{"formula": "ordered K₀.₅Rb₀.₅AgO₂", "sg": "No. 38", "case": "external pressure of 5 GPa", "xc": "r2SCAN", "remark": "without LO-TO splitting", "highest-frequency Γ mode without LO–TO splitting [cm-1]": 619}
{"formula": "MnVCo6In4", "sg": "C2/m", "xc": "PBEsol", "remark": "without LO-TO splitting", "highest-frequency Γ mode without LO–TO splitting [cm-1]": 273}
{"formula": "Bi3AsSe6", "sg": "R3m", "xc": "rVV10", "remark": "without LO-TO splitting", "highest-frequency Γ mode without LO–TO splitting [cm-1]": 191}
{"formula": "CLa₂RhZn", "sg": "No. 123", "xc": "PBEsol", "remark": "without LO-TO splitting", "highest-frequency Γ mode without LO–TO splitting [cm-1]": 724}
{"formula": "HfNiRhSn", "sg": "No. 216", "xc": "PBEsol", "remark": "without LO-TO splitting", "highest-frequency Γ mode without LO–TO splitting [cm-1]": 172}
{"formula": "ClCsO₂", "sg": "No. 63", "xc": "r2SCAN+D4", "remark": "without LO-TO splitting", "highest-frequency Γ mode without LO–TO splitting [cm-1]": 832}
{"formula": "Mg₂Rh₃W", "sg": "No. 123", "xc": "MACE-MPA-0 (machine-learned potential)", "remark": "without LO-TO splitting", "highest-frequency Γ mode without LO–TO splitting [cm-1]": 261}
{"formula": "Ca₂GaSn", "sg": "No. 123", "xc": "HSE06", "remark": "without LO-TO splitting", "highest-frequency Γ mode without LO–TO splitting [cm-1]": 208}